Computed values

According to r2SCAN molecular dynamics, the recoil ejection of Sr from the surface of bare tetragonal SrTiO3(001), TiO2-ended (kick along the outward normal to the Sr atom, which has 12 Sr-O bonds to the surface and lies 1.85 Å below the highest atom, 1.21 nm² cell at 0 K, one trajectory after a recoil of 21.69 eV) has a kinetic energy of the strontium atom's motion normal to the surface at 7.85 fs into the trajectory of 20.73 eV, a kinetic energy of the strontium atom's motion normal to the surface at 16.09 fs into the trajectory of 17.45 eV, a kinetic energy of the strontium atom's motion normal to the surface at 23.66 fs into the trajectory of 14.28 eV, a kinetic energy of the strontium atom's motion normal to the surface at 33.55 fs into the trajectory of 13.07 eV, a kinetic energy of the strontium atom's motion normal to the surface at 41.9 fs into the trajectory of 13.48 eV and a kinetic energy of the strontium atom's motion normal to the surface at 51.72 fs into the trajectory of 13.97 eV.